First-principles data

Q: What does DFT (r2SCAN) give for the (100) surface of tetragonal SnPd5P in P4/mmm (outermost layer Pd3P, subsurface Pd2Sn)?
A: The work function is 4.85 eV.

Q: What does DFT (r2SCAN) give for the (11-21) surface of hexagonal InIrHo in P-62m (outermost layer 2 Ir, subsurface 2 Ho)?
A: The work function is 3.80 eV.

Task: estimate the DFT (r2SCAN) result for the (11-20) surface of hexagonal CoSc6Sb2 in P-62m (outermost layer Sc, subsurface 2 Sc).
Answer: work function 3.15 eV

Q: What does DFT (r2SCAN) give for the (011) surface of orthorhombic Nb2MgO4 in Pbcm (outermost layer Nb, subsurface 2 O)?
A: The work function is 2.80 eV.

Q: What does DFT (r2SCAN) give for the (0001) surface of hexagonal PdScGe in P-62m (outermost layer Sc3Ge, subsurface Pd3Ge2)?
A: The work function is 3.82 eV.

Task: estimate the DFT (r2SCAN) result for the (010) surface of monoclinic Ir2SrBa3O9 in C2/c (outermost layer Ba (out of BaO), subsurface O (out of BaO) and 4 O).
Answer: work function 3.51 eV

Task: estimate the DFT (r2SCAN) result for the (110) surface of GdMn4Al8 in I4/mmm (ending in GdMn2 over 2 Al).
Answer: work function 3.40 eV

Q: What does DFT (r2SCAN) give for the (100) surface of NpH2 in Fm-3m (ending in Np over 2 H)?
A: The work function is 3.31 eV.

Task: estimate the DFT (r2SCAN) result for the (0001) surface of hexagonal K2Cs in P6_3/mmc (outermost layer Cs, subsurface 3 K).
Answer: work function 1.83 eV

Q: What does DFT (r2SCAN) give for the (100) surface of tetragonal AgPdSc2 in P4/mmm (outermost layer a half-occupied layer of Sc, subsurface PdAg)?
A: The work function is 3.10 eV.

Q: What does DFT (r2SCAN) give for the (01-12) surface of FeCo3Si4 in R3 (ending in Si over CoSi and Fe)?
A: The work function is 5.02 eV.

Task: estimate the DFT (r2SCAN) result for the (101) surface of tetragonal BeGeN2 in I-42d (outermost layer a half-occupied layer of N, subsurface Be).
Answer: work function 6.24 eV

Task: estimate the DFT (r2SCAN) result for the (100) surface of orthorhombic Ir2TaGe2 in Pnnm (outermost layer Ge, subsurface Ir).
Answer: work function 4.75 eV

Task: estimate the DFT (r2SCAN) result for the (101) surface of tetragonal MgLaCa in P4/nmm (outermost layer a half-occupied layer of Mg, subsurface CaLa).
Answer: work function 3.05 eV

Q: What does r2SCAN+rVV10 give for the (1-10) surface of triclinic C8H8NO9Pr in P-1 (outermost layer a half-occupied layer of H, subsurface C, H, HO, 2 H, CO, C and CHO3)?
A: The work function is 2.73 eV.

Q: What does DFT (r2SCAN) give for the (001) surface of Y4Pd3Ge in Pmm2 (ending in Y over Pd, Pd, Y and Y)?
A: The work function is 3.02 eV.